Simulation summary

| Compound | Space group | System | Functional | Remark | Result |
|---|---|---|---|---|---|
| ZnO (P63mc) with As on 6.25% of the Zn sites (2.6×10²¹ cm⁻³) | - | periodic array of neutral dopants, at the undoped r2SCAN lattice, site symmetry m, no spin-orbit coupling | r²SCAN | not checked against measurements | root-mean-square matrix element for electron scattering by dopants, multiplied by the cell volume, at wavevector transfer 0.60 Å⁻¹ and 1.05 eV from the band edge 150 eV Å³ |
| vacant O site with 2 N occupying 2 adjacent O sites, near the amorphous Al₂O₃/amorphous InGa₃Zn₂O₈ interface | - | 0.3 Å into the amorphous InGa3Zn2O8 from interface 1 | HISS | one site in one model; involves a charge at which two N have bonded as N2 or its anion; includes a wider rearrangement of the stack; the same calculation in HSE06 missed its lab check | (+5/+3) charge transition level above the VBM of amorphous InGa₃Zn₂O₈ 2.53 eV |
| reaction AlH(CH3)2* → AlH(CH3)* + CH3* on Al-terminated γ-TiAl(110) precovered with 17.5 Al per nm² | - | 1.37 nm² cell | rev-vdW-DF2 | this method missed its lab check on clean surfaces' barriers; an adsorbed state may be short-lived; the barrier may be far too high, as the top wasn't joined to the reactant; no saddle, as the path falls straight to the products | E_max(proposed path) − E(adsorbed reactant) 0.41 eV |
| TaSi2 | P6222 | free-standing 1.61 nm thick (10-10) film, 23 atomic layers, both faces Si-terminated and cut 0.66 Å above the next Si layer, 300 K, current along [0001] | PBEsol on rescaled r²SCAN geometries | not checked against measurements | width-normalized ballistic conductance 5.98 G₀/nm; Sharvin conductance per unit area 0.289 ×10¹⁵ S/m²; ratio of ballistic conductance per cross-sectional area to that of the bulk 0.839; relative conductivity σ/σ_bulk (constant-τ approximation, same τ for both) 0.296 |